* Mo segregated at the Σ3 (112)[1-10] symmetric tilt grain boundary in fcc Ir, solute on the Ir site 0.5 Å away from the interface plane, boundary area of 0.72 nm² per solute atom: r2SCAN meta-GGA (remark: this method missed its lab check) solute binding energy relative to a substitutional site in bulk Ir, negative if bound 0.35 eV
* Cu at the coincidence interface of Ir(111) with bcc Ta(110), one solute atom per 0.77 nm², matched at 6:5 surface cells, rotated by 19.5°, Ta strained by 0.8% and -1.3%: RPBE (remark: not checked against measurements; an idealized interface, with no sites tried inside the Ta) minimum segregation energy over all sites, relative to a substitutional site in bulk Ir (negative if bound) -0.19 eV
* Sn impurity at a coherent Ir(111)–Ru(0001) interface, 0.77 nm² of interface per solute atom, supercell with 1:1 surface cells, rotation angle 0°, in-plane strains in Ru of 0.5% and 0.5%: RPBE (remark: not checked against measurements; an idealized interface, with no sites tried inside the Ru) minimum segregation energy over all sites, relative to a substitutional site in bulk Ir (negative if bound) -0.04 eV
* Sn at the Ir/SiO2 coincidence phase boundary, (111) plane of Ir against the O-terminated (0001) plane of α-quartz SiO2, most open Ir site, solute density 1/0.83 nm⁻², coincidence cell 13:4, twist 13.9°, ε(SiO2) = -0.4%, -0.4%: r2SCAN meta-GGA (remark: not checked against measurements; an idealized interface, with no sites tried inside the SiO2; the partner has distorted) solute binding energy relative to a substitutional site in bulk Ir, negative if bound -1.89 eV
* Zn segregant at the Ti-terminated Ir(111)/TiN(111) coincidence interface, most open Ir site, solute density 1/1.02 nm⁻², coincidence cell 16:13, twist 13.9°, ε(TiN) = 0.8%, 0.8%: r2SCAN meta-GGA (remark: not checked against measurements; an idealized interface, with no sites tried inside the TiN) solute binding energy relative to a substitutional site in bulk Ir, negative if bound 0.32 eV
* manganese at the coincidence-lattice interface of iridium (111) with the aluminum-terminated (0001) face of α-phase Al2O3, most compressed Ir site, solute density 1/0.77 nm⁻², coincidence cell 3:1, twist 30°, ε(Al2O3) = -1.1%, -1.1%: r2SCAN meta-GGA (remark: not checked against measurements; an idealized interface, with no sites tried inside the Al2O3; the cell's two interfaces act on each other across the thin layer) solute binding energy relative to a substitutional site in bulk Ir, negative if bound -0.42 eV
* Mo at the coincidence interface of Ir(111) with Si-terminated 3C-SiC(111), one solute atom per 0.77 nm², matched at 4:3 surface cells, rotated by 30°, SiC strained by 1.9% and 1.9%: DFT (PBEsol) (remark: not checked against measurements; an idealized interface, with no sites tried inside the SiC) minimum segregation energy over all sites, relative to a substitutional site in bulk Ir (negative if bound) -0.06 eV